Simulation summary

Compound; Case; Functional; Remark; Result
bare Ru(0001) surface; "reaction AlEt3 → AlEt2* + Et* (AlEt3 = triethylaluminium) at a full inhibitor layer of butanethiol (bound by BuSH → C4H9S* + ½ H2; 5.7 per nm²), less one molecule per cell,, lateral cell area: 1.57 nm²"; r²SCAN+rVV10; -; "atoms-in-molecules (AIM) charge of the reacting Al atom at the transition state 2.13 e; atoms-in-molecules (AIM) charge of the reacting C atom at the transition state -0.36 e"
hydroxylated monoclinic HfO₂(1̄11) surface with 2.3 terminal and 2.3 bridging OH groups per nm²; butanethiol adsorbed, lateral cell area: 1.31 nm²; r²SCAN+rVV10; -; "nearest-neighbour distance from the molecule's S to surface Hf 2.85 angstrom; nearest-neighbour distance from the molecule's H to surface O 1.86 angstrom; net Bader charge of the adsorbed molecule 0.04 e"
bare (100) face of TiN; "reaction WCl5 → WCl4* + Cl* at a full inhibitor layer of aniline (bound by aniline → C6H6N* + ½ H2; 4.5 per nm²), 1.78 nm² supercell, gas pressure 10 Pa"; transition-state theory on r²SCAN+rVV10; "not checked against measurements; from a constrained structure, not a true saddle; the top may be a constrained point on the way into the layer; with estimated vibrations"; log10 of the reverse rate constant in s⁻¹ at 400 °C 4.2
amorphous SiO2 with 4.1 OH per nm², carrying the product of O-H* + WCl5 → O-WCl4* + HCl; H2 adsorbed, 1.45 nm² cell; transition-state theory on rev-vdW-DF2//r²SCAN+rVV10; "not checked against measurements; one patch of a glass that a learned potential made; the precursor's own reaction is doubtful; the slab has a lower form"; "log10 of the rate coefficient for molecular desorption in s⁻¹ at 150 °C 12.8; log10 of the rate coefficient for molecular desorption in s⁻¹ at 250 °C 12.7; log10 of the rate coefficient for molecular desorption in s⁻¹ at 350 °C 12.7; log10 of the rate coefficient for molecular desorption in s⁻¹ at 450 °C 12.6"
bare W(110) surface; "reaction [C4H10O3Si]H* + HfCp(NMe2)3 → [C4H10O3Si]Hf(C5H5)(NMe2)2* + HNMe2 (HfCp(NMe2)3 = (cyclopentadienyl)tris(dimethylamido)hafnium) at a full inhibitor layer of butyltrihydroxysilane (bound by Si(nBu)(OH)3 → SiC4H11O3* + ½ H2; 5.4 per nm²), less one molecule per cell,, lateral cell area: 1.48 nm²"; r²SCAN+rVV10; "not checked against measurements; a product has no bond to the surface, and might desorb; the reference layer relaxed to a lower form"; E(adsorbed products) − E(separated reactants) 0.28 eV
bare Cu(111) surface; reaction Ta(NtBu)(NMe2)3 → Ta(NtBu)(NMe2)2* + NMe2* (Ta(NtBu)(NMe2)3 = (tert-butylimido)tris(dimethylamido)tantalum), lateral cell area: 1.48 nm²; r²SCAN+rVV10; not checked against measurements; energy change from isolated reactants to adsorbed products, surface annealed -1.89 eV
w-CoO(0001) with a bridging OH density of 5.7 × 10¹⁴ cm⁻² (Co native oxide model); reaction Mo(cht)(CO)3 → Mo(cht)(CO)2* + CO (Mo(cht)(CO)3 = tricarbonyl(cycloheptatriene)molybdenum), lateral cell area: 1.40 nm²; r²SCAN+rVV10; "this method missed its lab check on barriers; an approximate top, which may be no true saddle; includes a rearrangement of the surface; the adsorbed molecule has a nearly broken bond; the saddle may be that of another motion"; energy barrier with respect to the adsorbed state 1.13 eV
bare Mo(110) surface; "reaction CH3O3S* + H2 → MeSO3H + H* at a full inhibitor layer of methanesulfonic acid (bound by MeSO3H → CH3SO3* + ½ H2; 5.9 per nm²), 1.54 nm² supercell, gas pressure 10 Pa"; transition-state theory on r²SCAN+rVV10; "this method missed its lab check on layers' densities and losses; a higher saddle may lie on the way; an unconfirmed saddle; with estimated vibrations"; "kB T² d ln k/dT for the reaction from the adsorbed state at 250 °C 1.08 eV; log10 of the pre-exponential factor for the reaction from the adsorbed state in s⁻¹ at 250 °C 14.4; log10 of the first-order rate constant for reaction of the adsorbed species, in s⁻¹, at 250 °C 4.0; log10 of the reverse rate constant in s⁻¹ at 250 °C 8.2; log10 of the reaction probability per impingement at T = 250 °C -11.6"
bare Pt(111) surface; "reaction MoO2(acac)2 → C10H13MoO6* + H* (by C-H scission; MoO2(acac)2 = bis(acetylacetonato)dioxomolybdenum), lateral cell area: 1.67 nm²"; rev-vdW-DF2//r²SCAN+rVV10; "not checked against measurements; its electronic state is in doubt"; E(adsorbed products) − E(separated reactants) -2.01 eV